Computed values

CsCuCdS2 in Cmme, on the lattice of CsCuCdSe2 by DFT (PBEsol) → calculated band gap 1.76 eV